DFT results

ordered Ge$_{0.5}$Si$_{0.5}$O$_{2}$ (No. 152), N$_{\mathrm{O}}$ defect, growth environment most conducive to this defect, lattice site 6c (0.13, 0.72, 0.79)
functional: r2SCAN with HSE06 band edges
charge-state +1 formation energy (E$_{F}$ at the VB maximum): 1.77 eV
charge-state 0 formation energy (E$_{F}$ at the VB maximum): 3.17 eV
charge-state -1 formation energy (E$_{F}$ at the VB maximum): 6.73 eV

Cs$_{4}$Mg$_{3}$H$_{10}$ (No. 64), Cu$_{\mathrm{Mg}}$ defect, Wyckoff position 4a at (0, 0, 0), chemical potentials set by the host's decomposition phases
functional: r2SCAN with HSE06 band edges
remark: further charges may be stable
charge-state +3 formation energy (E$_{F}$ at the VB maximum): -1.56 eV
charge-state +2 formation energy (E$_{F}$ at the VB maximum): -1.02 eV
charge-state +1 formation energy (E$_{F}$ at the VB maximum): -0.38 eV
charge-state 0 formation energy (E$_{F}$ at the VB maximum): 2.24 eV
charge-state -1 formation energy (E$_{F}$ at the VB maximum): 4.84 eV

WOBr4 (I4), O on Br's site, in equilibrium with the phases into which the crystal would decompose
functional: r2SCAN+rVV10 with HSE06 band edges
charge-state +1 formation energy (E$_{F}$ at the VB maximum): 1.44 eV
charge-state 0 formation energy (E$_{F}$ at the VB maximum): 1.85 eV
charge-state -1 formation energy (E$_{F}$ at the VB maximum): 2.85 eV

BaNb$_{2}$O$_{4}$ (No. 57), H$_{\mathrm{i}}$ defect, optimal growth conditions for forming the defect
functional: r2SCAN with HSE06 band edges
charge-state +1 formation energy (E$_{F}$ at the VB maximum): 1.67 eV
charge-state 0 formation energy (E$_{F}$ at the VB maximum): 1.39 eV
charge-state -1 formation energy (E$_{F}$ at the VB maximum): 1.43 eV

ordered In$_{0.5}$Ga$_{0.5}$N (No. 26), C$_{\mathrm{N}}$ defect, Wyckoff position 2a at (0, 0.18, 0.6), chemical potentials set by the host's decomposition phases
functional: r2SCAN with HSE06 band edges
remark: further charges may be stable
charge-state 0 formation energy (E$_{F}$ at the VB maximum): 3.43 eV
charge-state -1 formation energy (E$_{F}$ at the VB maximum): 4.04 eV

CaAlTaO5 (C2/c), Ta vacancy, in the growth that favours it most
functional: r2SCAN with HSE06 band edges
charge-state +3 formation energy (E$_{F}$ at the VB maximum): 3.15 eV
charge-state +2 formation energy (E$_{F}$ at the VB maximum): 5.11 eV
charge-state 0 formation energy (E$_{F}$ at the VB maximum): 8.69 eV
charge-state -2 formation energy (E$_{F}$ at the VB maximum): 13.26 eV
charge-state -3 formation energy (E$_{F}$ at the VB maximum): 14.64 eV
charge-state -4 formation energy (E$_{F}$ at the VB maximum): 17.58 eV

ordered ZnTe$_{0.25}$Se$_{0.75}$ (No. 160), F$_{\mathrm{Se}}$ defect, Wyck. 3a, frac. coords. 0 0 0.56, most defect-favoring growth limit
functional: r2SCAN+rVV10 with HSE06 band edges
charge-state +1 formation energy (E$_{F}$ at the VB maximum): 0.86 eV
charge-state -1 formation energy (E$_{F}$ at the VB maximum): 2.88 eV

ScTiSbO6 (P-31c), interstitial H, in the growth that favours it most
functional: r2SCAN with HSE06 band edges
remark: further charges may be stable
charge-state +1 formation energy (E$_{F}$ at the VB maximum): -2.70 eV
charge-state 0 formation energy (E$_{F}$ at the VB maximum): 1.01 eV